crystal, system, functional, remark, result
substitutional In on an Al site near the amorphous Al2O3/amorphous InGa3Zn2O8 interface, "0.0 Å into the amorphous InGa3Zn2O8 from interface 2, at a site bonded to 4 O", HSE06, one site in one model; involves a charge at which the stack's own anions bond to each other; not converged with the cell's size; this method missed its lab check, "ε(+2/0) − E_VBM, a-InGa3Zn2O8 1.09 eV; CTL (+2/0) depth below the a-InGa3Zn2O8 CBM 1.77 eV; ε(+2/0) − E_VBM, a-Al2O3 0.72 eV; CTL (+2/0) depth below the a-Al2O3 CBM 4.72 eV"
substitutional C on an O site with added H near the amorphous HfO2/amorphous InGa3Zn2O8 interface, 1.9 Å into the amorphous InGa3Zn2O8 from interface 1, r²SCAN, one site in one model; one charge is only metastable; the passivant doesn't stay bonded at the defect; includes a wider rearrangement of the stack; a lower state of another sort isn't counted; its depth differs with its charge; the same calculation in HSE06 missed its lab check, "ε(+3/+2) − E_VBM, a-InGa3Zn2O8 3.31 eV"